First-principles data

| crystal | symmetry | case | theory | remark | result |
|---|---|---|---|---|---|
| Ge5Si5C2 | P1 | silicon-site phosphorus (site 5 of 5), 1 in 10 | DFT-PBEsol | - | density of states within about 0.4 eV of the Fermi level 0.234 states/eV per atom |
| Co5Ni3Ag2 | P3m1 | - | optB86b-vdW | - | density of states within about 0.4 eV of the Fermi level 1.027 states/eV per atom; spin polarisation near the Fermi level -64.25 %; largest spin moment on one atom 1.697 μB |
| Sc3Ru2Co | C2/m | - | optB86b-vdW | - | density of states within about 0.4 eV of the Fermi level 0.864 states/eV per atom |
| SrCa2Zn9 | C2/m | calcium-site tantalum, 1 in 6 | rMS-RPBEl | - | density of states within about 0.4 eV of the Fermi level 0.456 states/eV per atom |
| Ti4InN2S | P-6m2 | - | vdW-DF3-opt1 | - | density of states within about 0.4 eV of the Fermi level 0.503 states/eV per atom |
| NbS | P-3m1 | sulfur-site fluorine, 1 in 18 | TM | - | density of states within about 0.4 eV of the Fermi level 0.611 states/eV per atom |
| K2Hf2Br5Cl | Amm2 | - | MS-B86bl | - | density of states within about 0.4 eV of the Fermi level 0.357 states/eV per atom |
| Ca2TiPt3Si4 | C222 | - | BEEF-vdW | - | density of states within about 0.4 eV of the Fermi level 0.486 states/eV per atom |
| Hf2SnSe4Te2 | P3m1 | Ta substituting for Hf (next to 6 Se), 1 in 8 | optPBE-vdW | - | density of states within about 0.4 eV of the Fermi level 0.303 states/eV per atom |
| Zr2Ni2P3 | P-1 | nickel-site palladium (site 1 of 2), 1 in 8 | WC | - | density of states within about 0.4 eV of the Fermi level 0.454 states/eV per atom |
| Ca5Zn3 | Fmmm | - | AM05 | - | density of states within about 0.4 eV of the Fermi level 0.901 states/eV per atom |
| Nb6InS8 | P3 | neutral sulfur vacancy (site 2 of 4), 30-atom cell | OFR2 | - | density of states within about 0.4 eV of the Fermi level 0.365 states/eV per atom |
| LaGa2Al2 | I4/mmm | Ge substituting for Al, 5.56% Ge | hybrid DFT (HSE06) | - | density of states within about 0.4 eV of the Fermi level 0.377 states/eV per atom |
| TiWRu3Co3 | P4mm | titanium-site hafnium, 1 in 4 | r2SCAN+rVV10+SOC | - | density of states within about 0.4 eV of the Fermi level 1.051 states/eV per atom |
| rocksalt InSe | - | indium-site rhenium, 1 in 16 | r2SCAN+SOC | - | density of states within about 0.4 eV of the Fermi level 0.372 states/eV per atom |
| Sc4C2Bi | R-3m | bismuth-site germanium, 1 in 4 | DFT-PBEsol | - | density of states within about 0.4 eV of the Fermi level 0.568 states/eV per atom |
| Ta5CN4 | P-6m2 | - | r2SCAN-L | - | density of states within about 0.4 eV of the Fermi level 0.320 states/eV per atom |
| Ti3CrN4 | R-3m | neutral titanium-on-chromium antisite defect, 32-atom cell | mBEEF | - | density of states within about 0.4 eV of the Fermi level 0.373 states/eV per atom; spin polarisation near the Fermi level -8.24 %; net spin moment of the cell 5.256 μB; largest spin moment on one atom 2.461 μB |
| Sc5Sb4Bi | Immm | - | hybrid DFT (HSE06) | - | density of states within about 0.4 eV of the Fermi level 0.128 states/eV per atom |
| RuCu3Al8 | C222 | - | optB88-vdW | - | density of states within about 0.4 eV of the Fermi level 0.399 states/eV per atom |
| HfZr3NbN5 | I4mm | neutral carbon interstitial, 50-atom cell | DFT (r2SCAN) | doubtful: the cells may differ in a second way, such as a distortion that only some of them made, so their differences needn't come from the stated change | density of states within about 0.4 eV of the Fermi level 0.266 states/eV per atom |
| Mn2Co4AlGe | R-3m | - | r2SCAN+rVV10 | - | density of states within about 0.4 eV of the Fermi level 0.486 states/eV per atom; spin polarisation near the Fermi level 45.01 %; largest spin moment on one atom 3.050 μB |
| Sc4Os7Ge6 | Im-3m | - | DFT-PBEsol | - | density of states within about 0.4 eV of the Fermi level 0.713 states/eV per atom |
| HfMoGe | P31m | hafnium-site zirconium, 1 in 9 | r2SCAN+SOC | - | density of states within about 0.4 eV of the Fermi level 0.814 states/eV per atom |
| In5S8 | I-4m2 | Cd substituting for In (4-fold site), 1 in 10 | DFT-PBEsol | - | density of states within about 0.4 eV of the Fermi level 0.790 states/eV per atom |
| Ba3Ni2RuIr3As6 | F222 | - | DFT-PBEsol | - | density of states within about 0.4 eV of the Fermi level 0.676 states/eV per atom; energy of mixing from BaRuIrAs2 and BaNiIrAs2 in the I-4m2 structure -1.900 meV/atom |
| D022 VAl3 | - | vanadium-site palladium, 1 in 9 | DFT (r2SCAN) | - | density of states within about 0.4 eV of the Fermi level 0.247 states/eV per atom |
| Hf3Zr2TiN6 | P-3m1 | nitrogen-site phosphorus (site 3 of 3), 1 in 24 | HSEsol | - | density of states within about 0.4 eV of the Fermi level 0.271 states/eV per atom |
| ThCr2Si2-type LaCo2Si2 | - | - | SCAN | - | density of states within about 0.4 eV of the Fermi level 0.662 states/eV per atom |
| La2GaAl5 | Amm2 | gallium-site cadmium, 1 in 4 | DFT (LDA) | - | density of states within about 0.4 eV of the Fermi level 0.358 states/eV per atom |
| Mg3AuZn8 | R3m | Ga substituting for Zn (site 2 of 4), 3.12% Ga | DFT (LDA) | - | density of states within about 0.4 eV of the Fermi level 0.272 states/eV per atom |
| LaIrSiN | P4/nmm | nitrogen-site oxygen, 1 in 8 | v2-sregTM | - | density of states within about 0.4 eV of the Fermi level 0.312 states/eV per atom |